Computed values

We ran B3LYP-D4/C-PCM with no outer waters on [Sn(C$_2$O$_4$)$_2$(H$_2$O)$_2$]⁰(aq) (octahedral, singlet, ligand bound by 4 carboxyl O; ligand, in any protonation state: oxalate) and found that its O–H bond length of the H with the most positive partial charge is 0.977 Å, its zero-point vibrational energy is 272.8 kJ mol⁻¹ and its CN of Sn is 6.
We ran DD-r2SCAN on C on O's site next to interstitial Li in alpha-quartz SiO2 in P3221 (net spin 1 μB at charge +2 and 2 μB at charge +1, in a metastable form at charge +1) (remark: one charge is never the lowest (negative U); the pair isn't bound at some charges; such values missed their lab check) and found that its vertical luminescence energy for conduction-band electron capture, initial defect charge +2 is 1.43 eV, its vertical photoionization energy for electron emission from charge state +1 is 7.37 eV, its vertical photoluminescence energy for hole capture at charge +1 is 3.21 eV and its vertical photoionisation energy for hole release from charge state +2 is 9.15 eV.
We ran rev-vdW-DF2 on the band of the B-H stretch of BH3 bonded to Si (the lower in wavenumber of 2 such; one mode per cell) at the reacting site after the step B2H6(g) → BH3* + BH3(g) (at two neighbouring top atoms (bare Si and bare Si)) on (111)-oriented silicon with hydrogen surface termination outside the reaction site (cell area 1.2 nm²) (remark: the product may have lower forms) and found that its harmonic frequency is 2177 cm^-1.
We ran LAK on r2SCAN geometries on a Ga atom (bonded to 5 O; 3.66 Å from the defect) at an O vacancy holding one H (charge -1; as H on metal; the missing O was bonded to 3 Ga and 1 Zn; nearest metals Ga at 1.5 Å, Ga at 1.8 Å, Zn at 2.2 Å, Ga at 2.4 Å and Zn at 3.4 Å) in amorphous mixed oxide of indium, gallium and zinc in the atomic proportions 1:4:1 (remark: such values missed their lab check; a learned potential made the glass; it may ionize in a larger cell; metals trap two of the electrons, and in HSE06 such forms are almost never as stable as charge +1) and found that its ⁷¹Ga quadrupole coupling constant (C_Q) is 17.0 MHz.
When the reaction Co* + 2 Cl* + H(Me2amd)(g) → CoCl(Me2amd)(g) + HCl(g) (Me2amd = N,N'-dimethylacetamidinate) at the added Co atom (originally bonded to 4 Cl) on CoCl$_2$(10$\bar{1}$4) with an extra CoCl$_2$ formula unit (1.49 nm² surface cell) is calculated with rev-vdW-DF2//r2SCAN+rVV10 (remark: r2SCAN+rVV10 missed its lab check on which materials etch), the energy of the overall reaction per atom removed is 1.34 eV.
We ran B2GP-PLYP-D3(BJ)//ωB97X-D3(BJ) on electron-induced charge-separating dissociation of the isolated W(CO)$_5$(THF) complex into W(CO)$_5$⁻ and THF⁺, with the electron scattered (thf: tetrahydrofuran) (remark: not checked against measurements) and found that its thermodynamic energy threshold E$_{thr}$ at 0 K is 8.61 eV.
We ran r2SCAN meta-GGA on interstitial Ar in TaN in P-62m (most stable site, Ar next to 4 Ta and 6 N, Ar taken from Ar gas) (remark: not checked against measurements; the small cell strains the interstitial, raising its energy) and found that its solution energy without ZPE correction is 13.31 eV and its ZPE-corrected solution energy is 13.39 eV.
When V_O with added H near the a-La$_2$O$_3$/a-SiO$_2$ interface (distance from interface 1 into the amorphous La$_2$O$_3$: 0.5 Å) is calculated with HSE06 hybrid DFT (remark: one site in one model; the defect moves or rebonds away from this site; a lower state of another sort isn't counted; a lower structure may be missing; the passivant doesn't stay bonded at the defect; includes a wider rearrangement of the stack; an unsure charge correction; not checked against measurements), the energy released on binding a free H atom, with the defect in charge state +2 both before and after is 3.94 eV.
When the reaction Mo(acac)3* → Mo(acac)2* + acac* on Mo(110) precovered with 3.4 C$_2$H$_5$ per nm² (1.75 nm² cell, acac: acetylacetonate) is calculated with RPBE//rev-vdW-DF2 (remark: it binds differently on the clean surface; the top lies below the separated reactants or products), the transition-state energy relative to that on the clean surface, both referenced to the gas phase is 2.19 eV.
We ran r2SCAN meta-GGA on Br bound to the Ta vacancy in Ta$_2$N (tantalum nitride) in P$\bar{3}$1m (Br adjacent to 7 Ta and 4 N, including the cost of creating the Ta vacancy, relative to gas-phase Br$_2$ and pure tantalum) (remark: not checked against measurements) and found that its solution energy without ZPE correction is 4.25 eV and its ZPE-corrected solution energy is 4.28 eV.
When Sr incorporated on the Al sublattice (Sr$_\text{Al}$) in normal spinel MgAl$_2$O$_4$ is calculated with HSE06 hybrid DFT (remark: a lower state may be missing; not checked against measurements), the E$_{ZPL}$ (electron capture, initial charge 0) is 6.16 eV, the relaxation energy for electron capture in charge state 0 is 1.08 eV, the ⟨ħω⟩ (e⁻ capture, initial q = 0) is 72 meV, the lower bound to the Huang-Rhys S factor for electron capture at a centre in charge state 0 is 14.9, the classical barrier for nonradiative electron capture in the 0 charge state is 6.00 eV and the luminescence peak if a centre of charge 0 captures an electron radiatively is 5.08 eV.
We ran HSE06 hybrid DFT on the arsenic vacancy (V_As) close to the interface of gallium-terminated GaAs(001) with Al$_2$O$_3$ (interface 1, upper (001) surface of GaAs, cation-terminated, adjoining Al$_2$O$_3$: site 7.6 Å within GaAs, bonded to 4 Ga) (remark: one site in one model; this method missed its lab check; includes rebonding) and found that its mass-weighted structural difference between the equilibrium geometries in charge states +1 and -1 is 15.8 amu^½ Å.
We ran r2SCAN+rVV10 on rescaled r2SCAN geometries on Cl bound to the C vacancy in V$_2$AlC (vanadium aluminum carbide) in P6$_3$/mmc (Cl coordinated by 6 V, vacancy formation energy included, Cl from HCl releasing H$_2$, removed C referenced to elemental C) (remark: not checked against measurements) and found that its solution energy without ZPE correction is 4.59 eV and its dissolution energy with r2SCAN zero-point correction is 4.62 eV.
When layered hexagonal Al$_{0.67}$Sc$_{0.33}$N (layers constrained to be planar) co-doped with 8.33% Zn on the cation sublattice and 8.33% O on the anion sublattice (relaxed lattice parameters and positions (zero stress), one Al$_{28}$Sc$_{16}$Zn$_4$N$_{44}$O$_4$ SQS, no configurational averaging) is calculated with DFT-LDA (remark: not checked against measurements), the energy relative to the wurtzite phase is 49.8 meV per formula unit.
When the reaction Si2H6(g) → SiH3* + SiH3* (dissociative adsorption; SiH3 goes to the Al adatom and SiH3 to the Al rest atom) at an adatom and the nearest rest atom (bare Al and bare Al) on clean AlN(0001)-2×2 with Al adatoms (1.00 nm² cell) is calculated with HSE06-D3(BJ)//r2SCAN+rVV10 (remark: its k-points omit Γ, so the gap may be too wide; the saddle may be that of another motion), the computed thin-slab band gap including surface states at the transition state is 1.88 eV.
When ZnO (hexagonal, P63mc) with 6.25% Mn occupancy on the Zn site (2.6×10²¹ cm⁻³) (neutral dopants in a periodic supercell, undoped r2SCAN lattice parameters) is calculated with r2SCAN meta-GGA (remark: not checked against measurements), the mean lattice strain Δa/a on cell relaxation is 0.242 %, the Δc/c upon cell relaxation is 0.262 %, the lattice strain perpendicular to the c axis upon cell relaxation is 0.231 %, the dopant lattice expansion coefficient β = (Δa/a)/N is 0.91 Å^3 and the computed bandgap shift caused solely by the dopants' lattice strain is -0.011 eV.